Simulation summary

scalar-relativistic MP2 run on two-atom system of uncharged V and Nb in free space, lowest state found, referenced to the free atoms (remark: not checked against measurements) finished: interatomic potential at 0.35 Å = 4351.3 eV, interatomic potential at 0.4 Å = 3009.9 eV, interatomic potential at 0.45 Å = 2159.4 eV, interatomic potential at 0.5 Å = 1584.6 eV, interatomic potential at 0.6 Å = 897.0 eV, interatomic potential at 0.8 Å = 293.5 eV
ωB97M-V/SMD//B3LYP-D4 run on aqueous-phase oxidative attack of H2O2 on the Ge–Ge bond of a GeHF2-GeH3 cluster representing germanium, extra explicit H2O: 3, etchant: 1 mol/L, reaction type: multistep oxidation (remark: this method missed its lab check; ωB97M-V's barriers for Ge and SiGe are far above those from measured etch rates) finished: ΔE‡_elec(gas) contribution to ΔG‡ (25 °C) = 3.9 kJ mol⁻¹, continuum solvation contribution to ΔG‡ at 25 °C = 55.5 kJ mol⁻¹, ΔZPVE term in ΔG‡ (25 °C) = 3.2 kJ mol⁻¹, thermal correction to ΔH‡ at 25 °C (ZPE not included) = -1.7 kJ mol⁻¹, entropy term (-TΔS) of the free energy barrier at 25 °C = 57.0 kJ mol⁻¹
HSE06 ΔSCF on r2SCAN+rVV10 geometries run on Si(100)-(2×1), with one H on each dimer atom, C atom (in C6H18N3Sn; bonded to 3 H and N; one of 6 alike) of reacted Sn(NMe2)4 (split into C6H18N3Sn (on Si) and C2H6N (on Si)), coverage 0.85 per nm² (remark: its lab check passed, but had no case like this; other products may be lower) finished: C 1s XPS peak position on a binding-energy scale zeroed at the adsorbate-free surface's vacuum level and calibrated with one measured line = 290.04 eV
r2SCAN-D4//PBE0-D3(BJ) run on gas-phase reaction SiH3N(C(CH3)(NCH3))(CH3) → SiH3N(C(CH3)(N))(CH3) + CH3 (remark: not checked against measurements) finished: reaction enthalpy at 298 K = 297.9 kJ mol⁻¹
DFT-r2SCAN run on a-InGaZnO4 at a low density of 4.75 g/cm³, O atom (bonded to 2 In and 2 Zn; 3.93 Å from the defect) at interstitial H (charge +1; as a hydroxyl; nearest metals Zn at 2.4 Å, In at 2.5 Å, Zn at 2.8 Å, Zn at 2.9 Å and Ga at 3.2 Å) (remark: such values missed their lab check; a learned potential made the glass; includes a lasting rearrangement of the glass) finished: NQCC C_Q for ¹⁷O = -2.37 MHz, EFG asymmetry parameter η = 0.37
DFT-HSE06 run on alpha-quartz SiO2 in P3221, C on O's site, charge 0, spin 1, about C1 symmetry, nucleus: O with 2 Si at 1.61 Å, 3.3 Å from the atom with the most spin finished: local p-channel spin population (PAW-sphere projection) = 0.005 electrons
ωB97X-D3(BJ) run on gaseous InMe2(SiMe3)⁻, doublet, anion of: dimethyl(trimethylsilyl)indium finished: zero-point energy = 4.902 eV
rev-vdW-DF2//r2SCAN+rVV10 run on Si0.5Ge0.5(100)-(2×1) with the dangling bond of each dimer atom saturated by one H, reaction Si-H* + Hf(NMe2)4 → Si-Hf(NMe2)3* + HNMe2 (Hf(NMe2)4 = tetrakis(dimethylamido)hafnium), 1.22 nm² surface unit cell (remark: r2SCAN+rVV10 missed its lab check on barriers; a lower path may exist; one random arrangement of the alloy) finished: Ea from the adsorbed state = 0.50 eV, TS energy relative to separated reactants = -0.13 eV